Computed values

When Nb2Mo3O14 (C2) is calculated with HSE06 hybrid DFT, the net spin moment is 0.0 μ_B/atom.
When CsBiO3 (P63/mmc, no. 194) is calculated with r2SCAN+rVV10, the net spin moment is 0.0 μ_B/atom.
We ran r2SCAN+rVV10 on copper gallium ditelluride (CuGaTe2) (Pna21, no. 33) and found that its net spin moment is 0.0 μ_B/atom.
We ran r2SCAN meta-GGA on Na4Zr3O8 (P4132, no. 213) and found that its net spin moment is 0.0 μ_B/atom.
We ran r2SCAN meta-GGA on YCoSi2 (P63/mmc, no. 194) and found that its net spin moment is 0.0 μ_B/atom.
When Nb2CrB2 (P4/mbm, no. 127) is calculated with r2SCAN meta-GGA (remark: the magnetic order is undecided), the net spin moment is 0.0 μ_B/atom.
We ran r2SCAN meta-GGA on TaW2Al (P4/nmm, no. 129) and found that its net spin moment is 0.0 μ_B/atom.
When PdHg2 (Cmmm, no. 65) is calculated with r2SCAN+rVV10, the net spin moment is 0.0 μ_B/atom.
When La4GeN3 (P21/m, no. 11) is calculated with r2SCAN meta-GGA, the net spin moment is 0.0 μ_B/atom.
We ran r2SCAN+rVV10 on AlSbO4 (P21212) and found that its net spin moment is 0.0 μ_B/atom.
When Zn2InS4 (R-3m) is calculated with r2SCAN+rVV10, the net spin moment is 0.0 μ_B/atom.
We ran r2SCAN meta-GGA on Sc4Hf3O12 (P1, no. 1) and found that its net spin moment is 0.0 μ_B/atom.
We ran r2SCAN meta-GGA on Sc3Mo4N8 (P63/mmc, no. 194) and found that its net spin moment is 0.0 μ_B/atom.
We ran r2SCANh on KBa7MgAl12SbO24 (R3m) and found that its net spin moment is 0.0 μ_B/atom.
We ran r2SCAN+rVV10 on GeSi3 (R-3m, no. 166) and found that its net spin moment is 0.0 μ_B/atom.
We ran optB88-vdW on TcAs2 (Pnnm, no. 58) and found that its net spin moment is 0.0 μ_B/atom.